First-principles data

Compound	Space group	System	Theory	Bulk modulus [GPa]	observed
CrNbVN3	P-62c, #190	-	PET-OMat-S (machine-learned potential)	282	-
Ru4SnSi3	R3, #146	-	DFT (PBEsol)	208	-
RhCuAl2	P4/mmm, #123	-	DFT (PBE)	149	-
GeHf5N8	I-4, #82	-	PET-OMat-S (machine-learned potential)	109	-
ReNi2Zn	Pmmm, #47	-	DFT (PBE)	198	-
Ag3Cu3Sn2	Pm, #6	-	SevenNet-0 (machine-learned potential)	91	-
Sc2In2Al3N7	R3m	-	SevenNet-0 (machine-learned potential)	183	-
Sc2InAlN4	R-3m, #166	-	PET-OMat-S (machine-learned potential)	195	-
ScIn3O6	R3, #146	-	MACE-MPA-0 (machine-learned potential)	156	-
AlP	F-43m, #216	in the unit cell of AlAs	DFT (r2SCAN)	56	unstrained AlP (F-43m): bulk modulus 95 GPa
rock-salt NaF	Fm-3m	-	PET-MAD-S 1.6 (machine-learned potential)	54	bulk modulus 46.5 GPa (ultrasonic)
anti-K2NiF4-type Ca4Sb2O	-	in the unit cell of Ca4Bi2O	PET-OMAD-S (machine-learned potential)	44	-
Pt3CoGe2Si2	Pm	-	PET-OMat-S (machine-learned potential)	164	-
β-PtAl	-	-	DFT (PBEsol)	203	-
Hg3ZnSe4	P3m1	-	Stillinger-Weber (force field)	55	-
PtPd2IrSi4	Pm	-	MACE-MPA-0 (machine-learned potential)	168	-